Calculated properties

## ScTaRuIr [F-43m], Hf substituting for Ta, 1 in 8
rMS-RPBEl results
remark: doubtful: it includes the strain energy of another functional's geometry
substitution energy: -1.21 eV

## tetragonal CaCrNiAs2 [I-4m2], tungsten on the chromium site, substituted fraction x = 1/5
r2SCAN+rVV10 results
remark: doubtful: it includes the strain energy of another functional's geometry
substitution energy: 0.90 eV

## monoclinic Co5Al6 [C2/m], platinum on the cobalt site (14-fold site), substituted fraction x = 1/15
r2SCAN results
substitution energy: -0.90 eV

## zircon-type ScVO4 [I41/amd], Re substituting for Sc, 1 in 6
PBEsol results
remark: doubtful
substitution energy: 8.32 eV

## gamma titanium aluminide, sodium on the titanium site, substituted fraction x = 1/16
LDA results
remark: doubtful: it includes the strain energy of another functional's geometry
substitution energy: 2.21 eV

## tetragonal Mg12AuIn3 [P4/mmm], lead on the indium site (site 1 of 2), substituted fraction x = 1/6
r2SCAN results
substitution energy: 0.09 eV

## rhombohedral MgLa2GeO6 [R-3], calcium on the lanthanum site, substituted fraction x = 1/8
HSE06 results
remark: doubtful: it includes the strain energy of another functional's geometry
substitution energy: 4.81 eV

## LiBaAs [P-6m2], Y substituting for Ba, 1 in 8
r2SCAN+D3(BJ) results
substitution energy: 0.84 eV

## monoclinic Al5PSb4 [Cm], sulfur on the phosphorus site, substituted fraction x = 1/5
PBEsol results
substitution energy: 0.10 eV

## MgV2O6 [C2/c], Cu substituting for Mg, 1 in 4
HSE06 results
remark: doubtful: it includes the strain energy of another functional's geometry
substitution energy: 4.88 eV

## Ti4AuIn3 [P4/mmm], Al substituting for In (site 2 of 2), 1 in 12
r2SCAN results
substitution energy: -0.26 eV

## rhombohedral CoMnO3 [R-3], vanadium on the manganese site, substituted fraction x = 1/8
r2SCAN results
remark: doubtful
substitution energy: -1.24 eV

## CsCl-type VRu, hafnium on the vanadium site, substituted fraction x = 1/16
r2SCAN results
substitution energy: -0.51 eV

## monoclinic Ca5P8 [C2/m], lanthanum on the calcium site (site 1 of 3), substituted fraction x = 1/10
PBEsol results
substitution energy: -0.04 eV

## orthorhombic Y2AgNi3Ge4 [C222], silicon on the germanium site (site 2 of 3), substituted fraction x = 1/12
PET-OMat-S (machine-learned potential) results
substitution energy: -0.34 eV

## trigonal Sn5Ge7 [P3], phosphorus on the germanium site (next to 1 Ge and 3 Sn), substituted fraction x = 1/21
LDA results
remark: doubtful
substitution energy: 0.09 eV

## monoclinic Y4PtSe2S [P2/m], lutetium on the yttrium site (next to 1 Pt, 2 S and 3 Se), substituted fraction x = 1/16
HSE06 results
remark: doubtful: it includes the strain energy of another functional's geometry
substitution energy: 0.35 eV

## MgPt4Zn3 [I4/mmm], Sn substituting for Zn (next to 4 Mg and 8 Pt), 1 in 15
PBEsol results
substitution energy: 0.16 eV

## chalcopyrite zinc tin arsenide [I-42d], calcium on the zinc site, substituted fraction x = 1/8
HSE06 results
substitution energy: -0.39 eV

## orthorhombic GeSi8C [Imm2], arsenic on the silicon site (site 5 of 8), substituted fraction x = 1/40
r2SCAN results
substitution energy: 0.32 eV

## orthorhombic Ca3Zn [Cmcm], hafnium on the calcium site (6-fold site), substituted fraction x = 1/18
HSE06 results
remark: doubtful
substitution energy: 1.65 eV

## 2H-tantalum diselenide [P6_3/mmc], zirconium on the tantalum site, substituted fraction x = 1/8
r2SCAN+rVV10 results
substitution energy: -1.22 eV

## 2H-NbSe2 [P63/mmc], Zr substituting for Nb, 1 in 8
HSE06+D3(BJ) results
remark: doubtful: it includes the strain energy of another functional's geometry
substitution energy: -1.11 eV

## trigonal TiTaN [P3m1], phosphorus on the nitrogen site, substituted fraction x = 1/9
r2SCAN results
substitution energy: 3.37 eV

## D019 WIr3, titanium on the iridium site, substituted fraction x = 1/18
PET-OMat-S (machine-learned potential) results
substitution energy: -0.56 eV

## Co3ZnC [R-3m], In substituting for Zn, 1 in 7
r2SCAN results
remark: doubtful: the cells may be in different spin or electronic states, so their differences needn't come from the stated change
substitution energy: -0.02 eV

## tetragonal CsMnF4 [P4/n], nickel on the manganese site, substituted fraction x = 1/4
r2SCAN results
substitution energy: 3.11 eV

## orthorhombic HfCrCo [Amm2], iron on the cobalt site (next to 2 Co, 4 Cr and 6 Hf), substituted fraction x = 1/12
LDA results
remark: doubtful: it includes the strain energy of another functional's geometry
substitution energy: -0.01 eV

## Ba4SbBiO [I4mm], S substituting for Sb, 1 in 5
HSE06 results
remark: doubtful: it includes the strain energy of another functional's geometry
substitution energy: -0.41 eV

## Ca3SiO [Imma], K substituting for Ca (11-fold site), 1 in 18
PBEsol results
substitution energy: 2.01 eV

## Pd2Sn4Sb [R-3m], Ag substituting for Pd, 1 in 8
PET-OMat-S (machine-learned potential) results
substitution energy: 1.10 eV

## Sr2Ga2Al [C2/m], Ge substituting for Ga (9-fold site), 1 in 12
PBEsol results
substitution energy: -0.59 eV